DFT results

Within r2SCAN, a Se dopant on a S site (Se_S) in a sheet of InBiS (on 1 of 12 sublattice sites) is found to have an electron affinity (EA) of 3.40 eV.
Within HSE06, a Bi dopant on a S site (Bi_S) in a sheet of GdSI (on 1 of 12 sublattice sites) (remark: doubtful) is found to have an electron affinity (EA) of 5.04 eV.